First-principles data

compound; symmetry; method; remark; E_mix (ref. Y2Pt2Sn and Y2Pt2Ga, both P4/mbm) [meV atom⁻¹]
Ga1 Pt4 Sn1 Y4; #83; TM; doubtful: it includes the strain energy of another functional's geometry; 2.412